compound, symmetry, theory, average bond length from Y to its 3 closest atoms [angstrom], average bond length from La to its 3 closest atoms [angstrom]
La5YC3Se3, "Cm, no. 8", r²SCAN, 2.631, 2.744